Calculated properties

KGdP4O12 (C2/c) was studied in r2SCAN, where its elastic constant (C44) equals 30.4 GPa, its elastic constant (C55) equals 30.6 GPa, its elastic constant (C66) equals 25.8 GPa, its elastic constant (C15) equals -2.1 GPa, its elastic constant (C25) equals 4.0 GPa and its elastic constant (C35) equals -1.4 GPa.